First-principles data

At the PBE level, monoclinic bismuth antimonate (C2/c) shows a mean bond length at the Sb site for 6-fold coordination of 2.013 Å.